crystal & space group & method & hole mass (along b) [m_e] & hole mass (at 15° from [101]) [m_e] & hole mass (at 18° from [10−1]) [m_e] \\
\hline
CsTl₃Se₂ & C2/m & r2SCAN+rVV10 & 0.74 & 0.86 & 2.9 \\